Relaxed structures from a DFT study of P on C's site at the C core of the 30° Shockley partial in SiC (F-43m)

They can include metastable forms and reference structures, such as a clean host or a free molecule. Learned potentials proposed many of the starting structures, and made any amorphous part.

The defect in the dipole's cell (C287PSi288, charge +1), relaxed in r2SCAN:
576
Lattice="16.4965 -15.1155 0.7512 15.6266 15.1155 -0.6638 0 0 12.3218" pbc="T T T"
C 9.611 7.236 -0.274
Si 20.344 5.343 -0.168
C 20.323 7.223 -0.173
Si 22.094 7.85 -0.229
Si 11.408 7.859 -0.19
C 11.425 9.751 -0.169
C 16.86 2.198 -0.056
Si 13.29 2.834 -0.094
Si 18.624 2.83 -0.081
C 13.231 4.717 -0.143
C 18.576 4.714 -0.125
Si 15.012 5.341 -0.123
C 14.99 7.226 -0.133
Si 16.769 7.849 -0.129
C 16.77 9.737 -0.104
Si 13.22 10.373 -0.108
Si 18.544 10.356 -0.123
C 18.566 12.246 -0.069
Si 11.707 0.309 0.023
C 13.267 12.263 -0.037
Si 15.063 12.899 -0.018
C 10.008 -0.351 0.082
Si 10.002 -2.255 0.224
Si 20.636 -2.186 0.178
C 22.521 -5.33 0.317
C 8.276 -3.012 0.34
C 24.323 -2.759 0.333
Si 8.261 -4.842 0.352
Si 24.316 -4.678 0.387
C 6.463 -5.397 0.453
Si 4.698 -2.248 0.55
C 4.726 -0.334 0.649
Si 26.15 -2.172 0.652
Si 3.024 0.32 0.734
C 31.678 -0.321 0.844
Si 29.924 0.319 0.897
C 3.233 2.212 0.914
C 26.304 -0.285 0.955
Si 5.044 2.849 0.966
Si 26.525 2.893 1.137
C 5.096 4.73 1.054
P 7.357 -0.451 1.196
C 26.548 4.764 1.169
Si 6.905 5.33 1.188
Si 8.71 7.879 1.24
C 8.824 2.197 1.327
C 24.754 2.348 1.256
C 10.541 4.728 1.328
Si 22.998 5.383 1.286
C 22.986 7.252 1.295
Si 21.276 2.844 1.401
Si 10.604 2.855 1.383
C 15.907 4.711 1.426
C 21.239 4.727 1.364
Si 17.681 5.337 1.416
Si 12.329 5.35 1.381
C 12.311 7.235 1.365
C 17.656 7.219 1.407
Si 19.429 7.837 1.379
Si 14.098 7.857 1.405
C 14.107 9.745 1.432
C 19.418 9.716 1.401
Si 15.891 10.37 1.448
C 23.09 -0.309 1.49
C 14.19 2.198 1.471
C 19.52 2.205 1.464
Si 15.961 2.827 1.472
C 15.931 12.261 1.51
Si 17.712 12.894 1.499
C 12.539 -0.322 1.616
C 17.85 -0.316 1.582
Si 14.297 0.313 1.581
Si 19.606 0.321 1.55
Si 9.247 0.381 1.607
Si 24.729 0.529 1.591
C 14.401 -12.901 1.693
Si 16.181 -12.269 1.672
C 16.232 -10.38 1.731
Si 18.016 -9.75 1.743
Si 16.224 -4.718 1.738
C 16.177 -2.832 1.687
Si 12.621 -2.209 1.704
Si 17.947 -2.201 1.683
Si 12.692 -9.737 1.779
C 12.693 -7.856 1.796
C 18.033 -7.861 1.765
Si 14.468 -7.231 1.765
Si 19.82 -7.232 1.799
C 14.449 -5.346 1.751
C 19.812 -5.343 1.78
Si 10.894 -4.74 1.813
Si 21.6 -4.709 1.828
C 10.86 -2.851 1.776
C 21.559 -2.821 1.763
Si 23.336 -2.157 1.785
C 23.417 -7.881 1.918
Si 9.14 -7.258 1.895
C 9.129 -5.386 1.906
Si 7.348 -2.51 1.891
C 25.221 -5.327 1.964
Si 5.557 -4.803 2.014
Si 27.027 -4.723 2.112
C 5.559 -2.932 2.05
C 27.066 -2.832 2.188
Si 5.593 0.386 2.211
Si 28.882 -2.215 2.263
C 2.183 -0.324 2.278
Si 0.431 0.318 2.327
C 29.029 -0.321 2.416
Si 27.296 0.324 2.504
C 5.954 2.208 2.523
C 27.379 2.225 2.646
Si 25.664 5.381 2.731
Si 7.82 2.76 2.791
Si 23.893 2.946 2.825
C 7.812 4.672 2.767
C 23.88 4.799 2.815
Si 9.611 5.332 2.842
C 9.61 7.234 2.808
C 22.167 2.224 2.941
C 13.226 4.712 2.938
Si 20.346 5.345 2.913
C 14.99 7.225 2.948
C 20.325 7.226 2.908
Si 11.407 7.86 2.892
Si 22.097 7.855 2.854
C 11.421 9.754 2.913
Si 22.227 0.332 3.041
C 11.497 2.189 2.967
C 16.862 2.199 3.024
Si 13.283 2.827 2.991
Si 18.625 2.831 3
C 18.578 4.715 2.955
Si 15.01 5.339 2.959
Si 16.77 7.85 2.953
C 16.775 9.739 2.978
Si 13.216 10.374 2.975
Si 18.552 10.36 2.96
C 13.258 12.265 3.047
C 18.59 12.256 3.011
C 15.2 -0.319 3.127
C 20.49 -0.309 3.118
Si 16.954 0.313 3.109
Si 15.053 12.898 3.066
C 17.056 -12.902 3.202
Si 18.848 -12.268 3.215
C 13.516 -2.839 3.244
C 18.857 -2.83 3.248
Si 15.28 -2.205 3.215
C 9.849 -0.342 3.244
Si 11.64 0.307 3.153
Si 13.528 -12.265 3.253
C 13.569 -10.375 3.303
C 18.905 -10.379 3.284
Si 20.698 -9.751 3.339
Si 15.347 -9.747 3.281
C 15.357 -7.859 3.301
Si 11.806 -7.238 3.349
Si 17.137 -7.232 3.301
C 11.789 -5.357 3.339
C 17.123 -5.345 3.287
Si 13.558 -4.724 3.292
Si 18.904 -4.716 3.303
Si 9.965 -2.228 3.314
Si 20.632 -2.192 3.264
C 10.036 -7.869 3.409
C 20.722 -7.858 3.354
Si 22.517 -7.233 3.431
C 22.523 -5.326 3.397
C 24.332 -2.748 3.41
C 6.458 -5.384 3.537
Si 8.232 -4.776 3.468
Si 24.319 -4.674 3.466
C 8.204 -2.857 3.479
Si 4.747 -2.253 3.636
Si 26.179 -2.184 3.73
C 4.886 -0.349 3.758
Si 3.097 0.311 3.832
C 31.651 -0.321 3.932
C 26.42 -0.317 4.046
Si 29.902 0.319 3.988
Si 24.775 0.527 3.956
C 3.248 2.205 3.995
Si 5.051 2.844 4.069
C 5.098 4.728 4.138
Si 26.539 2.9 4.222
C 24.784 2.341 4.342
C 26.554 4.769 4.25
Si 6.905 5.329 4.269
Si 8.709 7.879 4.321
C 8.752 2.128 4.416
C 10.52 4.695 4.41
C 21.237 4.728 4.445
Si 22.996 5.386 4.374
C 12.304 7.224 4.444
C 22.986 7.253 4.377
C 19.516 2.206 4.545
Si 10.56 2.802 4.472
Si 21.272 2.845 4.484
C 15.909 4.712 4.507
Si 12.316 5.333 4.462
Si 17.683 5.339 4.496
C 17.66 7.223 4.488
Si 19.433 7.845 4.461
Si 14.094 7.851 4.485
C 14.105 9.741 4.511
C 19.428 9.727 4.484
Si 15.89 10.368 4.528
C 23.199 -0.272 4.596
Si 14.305 0.311 4.649
Si 19.595 0.321 4.64
C 14.192 2.197 4.551
Si 15.963 2.828 4.552
C 15.93 12.258 4.586
Si 17.711 12.893 4.574
C 12.557 -0.328 4.678
C 17.843 -0.317 4.667
C 14.393 -12.901 4.775
Si 16.176 -12.267 4.755
C 16.229 -10.378 4.812
Si 18.014 -9.747 4.825
C 18.033 -7.858 4.845
Si 14.469 -7.23 4.847
C 14.45 -5.346 4.834
Si 16.224 -4.718 4.82
C 10.865 -2.859 4.837
C 16.176 -2.833 4.77
C 21.576 -2.807 4.843
Si 12.623 -2.215 4.776
Si 17.945 -2.201 4.766
Si 8.937 0.268 4.829
Si 12.696 -9.735 4.861
C 12.695 -7.854 4.879
Si 19.821 -7.229 4.882
C 19.816 -5.338 4.861
Si 10.898 -4.743 4.884
Si 21.606 -4.701 4.909
Si 23.365 -2.139 4.872
C 23.417 -7.88 4.998
Si 9.142 -7.263 4.962
C 9.137 -5.397 4.964
C 25.219 -5.327 5.045
Si 5.572 -4.775 5.103
Si 7.334 -2.303 5.111
Si 27.024 -4.724 5.198
C 5.575 -2.901 5.152
C 27.06 -2.833 5.282
C 2.18 -0.324 5.337
Si 28.875 -2.209 5.352
Si 0.432 0.318 5.391
Si 5.712 0.3 5.384
C 29.003 -0.315 5.519
Si 27.248 0.336 5.604
C 5.952 2.185 5.606
C 7.338 -0.489 5.669
C 27.379 2.229 5.732
C 7.808 4.676 5.847
Si 25.661 5.382 5.812
Si 7.797 2.767 5.872
Si 23.899 2.904 5.894
C 23.884 4.777 5.891
Si 9.607 5.327 5.922
C 9.609 7.231 5.888
Si 22.095 7.856 5.934
C 11.504 2.186 6.043
C 22.164 2.226 6.016
C 13.227 4.712 6.018
C 18.577 4.715 6.037
Si 15.009 5.339 6.039
Si 20.345 5.345 5.994
C 14.989 7.225 6.028
C 20.325 7.225 5.989
Si 16.769 7.85 6.033
Si 11.406 7.856 5.972
C 11.424 9.749 5.993
Si 18.547 10.36 6.039
Si 22.261 0.344 6.103
C 16.86 2.198 6.106
Si 13.28 2.828 6.069
Si 18.624 2.831 6.081
C 16.772 9.737 6.058
Si 13.218 10.371 6.054
C 18.567 12.248 6.092
C 13.265 12.262 6.125
Si 15.06 12.898 6.145
C 15.188 -0.319 6.212
C 20.507 -0.303 6.182
Si 11.677 0.302 6.203
Si 16.947 0.313 6.192
C 17.056 -12.902 6.279
Si 13.526 -12.265 6.337
Si 18.849 -12.268 6.295
C 13.509 -2.837 6.326
C 18.861 -2.828 6.327
Si 15.275 -2.204 6.297
Si 20.636 -2.186 6.339
C 9.98 -0.363 6.273
C 13.569 -10.376 6.385
C 18.904 -10.379 6.361
Si 20.698 -9.754 6.421
Si 15.347 -9.747 6.363
C 15.358 -7.86 6.382
C 20.721 -7.861 6.436
Si 11.803 -7.235 6.43
Si 17.138 -7.231 6.383
C 11.784 -5.353 6.422
C 17.125 -5.344 6.367
Si 13.555 -4.722 6.374
Si 18.906 -4.715 6.384
Si 9.994 -2.254 6.388
C 10.03 -7.86 6.492
Si 22.516 -7.235 6.511
C 22.521 -5.33 6.479
Si 8.257 -4.822 6.529
Si 24.316 -4.678 6.548
C 8.277 -2.998 6.521
C 24.323 -2.759 6.494
C 6.466 -5.392 6.615
Si 4.701 -2.234 6.713
Si 26.149 -2.173 6.814
C 4.728 -0.335 6.825
Si 3.038 0.322 6.911
C 31.672 -0.321 7.008
C 26.304 -0.285 7.116
Si 29.92 0.319 7.059
C 3.233 2.213 7.078
Si 5.053 2.828 7.14
C 5.097 4.718 7.221
Si 26.525 2.892 7.298
C 26.549 4.763 7.33
Si 6.904 5.326 7.35
C 7.368 -0.502 7.423
C 24.754 2.347 7.417
Si 22.998 5.385 7.447
Si 8.709 7.877 7.401
C 8.788 2.147 7.475
Si 10.571 2.814 7.543
C 10.528 4.704 7.488
C 21.239 4.729 7.525
Si 12.318 5.337 7.541
C 12.306 7.226 7.525
C 22.987 7.254 7.456
Si 19.435 7.848 7.54
C 14.187 2.196 7.631
C 19.521 2.206 7.625
Si 15.959 2.827 7.633
Si 21.276 2.845 7.562
C 15.908 4.712 7.587
Si 17.682 5.34 7.577
C 17.66 7.224 7.568
Si 14.094 7.853 7.566
C 14.106 9.742 7.593
C 19.432 9.731 7.56
Si 15.89 10.369 7.609
C 17.853 -0.316 7.744
C 23.09 -0.309 7.651
Si 9.004 0.272 7.723
Si 14.292 0.311 7.741
Si 19.607 0.321 7.711
C 15.93 12.259 7.671
Si 17.712 12.894 7.658
Si 16.179 -12.268 7.835
C 16.178 -2.833 7.848
Si 17.948 -2.201 7.844
C 12.536 -0.325 7.775
Si 24.729 0.528 7.753
C 14.399 -12.901 7.855
C 16.23 -10.379 7.893
Si 12.693 -9.738 7.94
Si 18.014 -9.749 7.906
C 18.032 -7.86 7.927
Si 14.468 -7.231 7.926
C 14.451 -5.347 7.913
C 19.812 -5.342 7.942
Si 16.225 -4.718 7.899
C 10.862 -2.855 7.937
C 21.559 -2.821 7.924
Si 12.618 -2.211 7.864
Si 23.336 -2.157 7.946
C 12.695 -7.857 7.958
Si 19.819 -7.231 7.963
Si 10.895 -4.739 7.974
Si 21.599 -4.709 7.99
Si 7.359 -2.308 7.997
C 23.416 -7.882 8.079
Si 9.141 -7.255 8.055
C 9.132 -5.386 8.066
C 25.221 -5.329 8.125
Si 5.576 -4.766 8.17
C 5.589 -2.892 8.2
Si 27.026 -4.725 8.272
C 27.065 -2.833 8.349
Si 5.789 0.277 8.275
Si 28.881 -2.215 8.424
C 2.175 -0.325 8.436
Si 0.43 0.318 8.487
C 29.027 -0.322 8.578
Si 27.295 0.324 8.666
C 5.989 2.155 8.669
C 27.379 2.224 8.808
Si 7.818 2.753 8.935
C 7.815 4.668 8.926
Si 25.665 5.381 8.892
Si 23.894 2.946 8.986
C 23.88 4.799 8.976
Si 9.61 5.326 9
C 9.61 7.231 8.968
Si 22.097 7.863 9.012
C 11.491 2.187 9.124
C 22.167 2.225 9.102
Si 13.276 2.823 9.149
C 13.224 4.709 9.098
C 18.578 4.716 9.116
Si 15.008 5.338 9.119
Si 20.347 5.348 9.073
C 14.99 7.225 9.109
C 20.326 7.23 9.068
Si 11.406 7.858 9.052
Si 16.771 7.851 9.113
C 16.777 9.74 9.137
C 11.421 9.752 9.074
Si 13.216 10.373 9.135
Si 18.556 10.364 9.117
Si 22.227 0.332 9.202
C 16.862 2.199 9.184
Si 18.625 2.832 9.16
C 13.258 12.264 9.208
C 18.595 12.257 9.169
Si 15.053 12.898 9.226
C 15.202 -0.319 9.285
C 20.49 -0.309 9.279
Si 11.604 0.306 9.283
Si 16.955 0.314 9.268
C 17.056 -12.902 9.364
Si 13.527 -12.265 9.414
Si 18.85 -12.269 9.375
C 18.904 -10.38 9.445
Si 15.346 -9.747 9.443
C 17.123 -5.344 9.448
C 13.517 -2.84 9.403
C 18.857 -2.83 9.41
Si 15.28 -2.205 9.375
Si 20.633 -2.192 9.425
C 9.811 -0.344 9.358
C 13.568 -10.375 9.465
Si 20.699 -9.756 9.5
C 15.356 -7.859 9.463
C 20.722 -7.861 9.516
Si 11.807 -7.238 9.509
Si 17.137 -7.231 9.463
C 11.791 -5.358 9.5
Si 13.558 -4.724 9.453
Si 18.904 -4.715 9.465
Si 9.954 -2.224 9.466
C 10.037 -7.87 9.568
Si 22.517 -7.234 9.591
C 22.523 -5.327 9.558
Si 8.225 -4.751 9.604
Si 24.319 -4.675 9.627
C 8.191 -2.834 9.598
C 24.332 -2.749 9.571
C 6.459 -5.375 9.694
Si 4.755 -2.244 9.781
Si 26.179 -2.185 9.891
C 4.912 -0.347 9.861
Si 3.121 0.308 9.959
C 31.649 -0.322 10.091
Si 29.901 0.319 10.149
Si 24.775 0.527 10.118
C 26.42 -0.318 10.208
C 3.257 2.202 10.15
Si 5.069 2.821 10.205
C 5.104 4.715 10.292
Si 26.539 2.901 10.383
C 26.554 4.769 10.411
Si 6.907 5.326 10.424
C 24.783 2.342 10.503
Si 22.996 5.387 10.533
C 22.986 7.254 10.535
Si 8.71 7.879 10.48
C 8.764 2.137 10.572
Si 10.568 2.809 10.628
Si 21.272 2.846 10.644
C 10.524 4.7 10.571
C 21.237 4.729 10.605
Si 12.318 5.336 10.622
C 12.305 7.226 10.605
C 17.66 7.223 10.648
Si 19.433 7.845 10.62
Si 14.095 7.852 10.645
C 19.428 9.728 10.644
C 14.192 2.198 10.708
C 19.516 2.206 10.706
Si 15.963 2.828 10.711
C 15.909 4.713 10.666
Si 17.683 5.339 10.656
C 14.106 9.742 10.671
Si 15.891 10.368 10.686
C 15.933 12.259 10.745
Si 17.715 12.893 10.728
C 12.553 -0.326 10.815
C 17.843 -0.316 10.828
C 23.199 -0.273 10.757
Si 14.302 0.312 10.799
Si 19.595 0.321 10.801
C 14.393 -12.901 10.936
Si 16.176 -12.267 10.914
C 16.176 -2.832 10.931
Si 12.62 -2.212 10.93
Si 17.945 -2.201 10.927
Si 8.964 0.283 10.931
C 16.229 -10.378 10.973
Si 12.695 -9.735 11.022
Si 18.014 -9.746 10.984
C 12.695 -7.854 11.04
C 18.033 -7.857 11.007
Si 14.468 -7.23 11.008
Si 19.82 -7.229 11.041
C 14.449 -5.345 10.996
C 19.816 -5.338 11.022
Si 10.896 -4.742 11.04
Si 16.223 -4.717 10.981
C 10.86 -2.856 10.992
C 21.576 -2.807 11.004
Si 23.365 -2.139 11.033
Si 9.141 -7.261 11.115
C 9.133 -5.394 11.107
Si 21.606 -4.701 11.07
C 23.418 -7.883 11.158
C 25.22 -5.328 11.205
Si 7.339 -2.33 11.22
Si 5.571 -4.776 11.26
C 5.576 -2.899 11.309
Si 27.024 -4.724 11.358
C 27.061 -2.833 11.442
Si 28.875 -2.209 11.512
C 2.189 -0.324 11.479
Si 0.437 0.317 11.543
Si 5.685 0.309 11.477
C 7.341 -0.481 11.648
C 29.004 -0.315 11.68
Si 27.249 0.337 11.766
C 5.959 2.182 11.766
C 27.379 2.23 11.893
Si 7.81 2.776 12.023
C 7.812 4.679 12.009
Si 25.66 5.384 11.972
Si 23.898 2.905 12.055
C 23.883 4.777 12.051
Si 9.613 5.335 12.081
C 11.514 2.196 12.204
C 22.163 2.226 12.177
C 20.506 -0.303 12.343
Si 22.261 0.344 12.264
C 17.06 -12.903 12.437
Si 18.853 -12.269 12.446
C 15.183 -0.318 12.369
Si 16.945 0.313 12.351
Si 13.527 -12.265 12.498
C 13.569 -10.375 12.546
C 18.906 -10.38 12.519
Si 15.347 -9.747 12.524
C 15.358 -7.859 12.543
Si 17.138 -7.231 12.543
C 17.124 -5.344 12.528
Si 13.552 -4.72 12.534
Si 18.905 -4.714 12.544
C 13.506 -2.834 12.485
C 18.86 -2.828 12.488
Si 15.273 -2.203 12.456
Si 20.7 -9.755 12.573
C 10.027 -7.857 12.65
C 20.722 -7.862 12.593
Si 11.802 -7.234 12.59
C 11.78 -5.35 12.581
Si 22.517 -7.236 12.67
